Simulation summary

| compound | symmetry | method | result |
|---|---|---|---|
| Y$_{4}$Ga$_{3}$Al | Pmm2, orthorhombic | DFT-r2SCAN | formation energy from the elements -0.69 eV per atom |
| U$_{2}$Co$_{3}$Ge | P6$_{3}$/mmc, hexagonal | DFT-r2SCAN | occupation n_6d per U atom 3.1; centre of gravity of the occupied U 6d states with respect to the Fermi energy -2.92 eV; occupation n_5f per U atom 2.9; centre of gravity of the occupied U 5f states with respect to the Fermi energy -1.13 eV; occupation n_3d per Co atom 7.8; centre of gravity of the occupied Co 3d states with respect to the Fermi energy -1.96 eV |
| Np2ZrS6 | C2/m | r2SCAN+rVV10 | occupation n_6d per Np atom 2.3; occupation n_5f per Np atom 3.9; occupied Np 5f band centre relative to the VBM -0.75 eV; occupation n_4d per Zr atom 2.5; occupation n_3p per S atom 4.5; occupied S 3p band centre relative to the VBM -2.24 eV |
| LiSrP | P6$_{3}$/mmc, hexagonal | DFT-r2SCAN | energy separation between the two highest valence bands 0.00 eV |
| Rb$_{2}$SbBrCl$_{6}$ | P$\bar{1}$, triclinic | r2SCAN+rVV10 | occupied Br 4p band centre relative to the VBM -0.43 eV; occupation n_3p per Cl atom 5.4; occupied Cl 3p band centre relative to the VBM -2.76 eV |
| Sc$_{2}$Ru$_{5}$GaSi$_{2}$ | P4/mbm, tetragonal | DFT-r2SCAN | occupation n_3d per Sc atom 1.7; centre of gravity of the occupied Sc 3d states with respect to the Fermi energy -2.09 eV; occupation n_4d per Ru atom 7.5; centre of gravity of the occupied Ru 4d states with respect to the Fermi energy -2.28 eV; occupation n_4s per Ga atom 1.1; centre of gravity of the occupied Ga 4s states with respect to the Fermi energy -6.92 eV |
| ThIr2Ge2 | P4/nmm | DFT-r2SCAN | plasma energy ħω_p 3.48 eV; rms electron group velocity at E$_{F}$ 3.83 ×10⁵ m/s; product of resistivity and mean free path 17.1 ×10⁻¹⁶ Ω m²; ω$_{p}$,min 1.78 eV; Drude plasma energy (maximum over directions) 4.07 eV; ρλ along the most favorable axis 13.0 ×10⁻¹⁶ Ω m² |
| AgCd$_{2}$(BO$_{3}$)$_{2}$ | P$\bar{1}$, triclinic | DFT-HSE06 | calculated band gap E$_{g}$ 1.94 eV |
| RaCa$_{2}$In$_{6}$O$_{12}$ | P$\bar{6}$, hexagonal | r2SCAN shifted to the HSE06 gap | refractive index in the long-wavelength limit 2.00; ε$_{∞}$ 3.98; 589 nm refractive index 2.04; long-wavelength refractive-index anisotropy 0.029; birefringence (λ = 589 nm) 0.028; Abbe coefficient 28 |
| Ra3Sc4O9 | R-3m | DFT-r2SCAN | Sc–O nearest-neighbor distance 2.09 angstrom; Ra–O nearest-neighbor distance 2.74 angstrom |
| SrCo$_{2}$(HAsO$_{4}$)(AsO$_{4}$)(OH)·H$_{2}$O | P2$_{1}$/c, monoclinic | r2SCAN+U shifted to the HSE06 gap | direct absorption edge (α = 1 μm⁻¹) 4.81 eV; calculated absorption onset relative to the band gap 0.57 eV; direct absorption edge (α = 10 μm⁻¹) 5.98 eV; α$_{dir}$(589 nm) 0.00 per μm; ideal solar cell efficiency η (thickness L = 0.5 μm, direct absorption) 0.0 % |
| Nd$_{2}$Ni$_{2}$Al | Immm, orthorhombic | DFT-r2SCAN | Nd 5d partial density of states at the Fermi level per eV per Nd atom 0.73; Ni 3d partial density of states at the Fermi level per eV per Ni atom 0.49; Al 3p partial density of states at the Fermi level per eV per Al atom 0.63 |
| Ca2Mg3Cu2 | C2/m | DFT-r2SCAN | elastic constant C$_{46}$ 1.1 GPa |
| LaZn$_{2}$Sn$_{2}$ | I4/mmm, tetragonal | DFT-r2SCAN | interband imaginary permittivity ε″ at 3 eV 19; interband imaginary permittivity ε″ at 5 eV 6.3 |
| Sc12Co5Sn | Immm | DFT-r2SCAN | occupation n_3d per Sc atom 1.9; centre of gravity of the occupied Sc 3d states with respect to the Fermi energy -1.47 eV; occupation n_3d per Co atom 8.0; centre of gravity of the occupied Co 3d states with respect to the Fermi energy -1.91 eV; occupation n_5s per Sn atom 1.4; centre of gravity of the occupied Sn 5s states with respect to the Fermi energy -7.80 eV |
| Li$_{2}$AgPuCl$_{8}$ | P$\bar{1}$, triclinic | r2SCAN+U | E_above_hull 32 meV atom⁻¹; mass density 3.54 g/cm3 |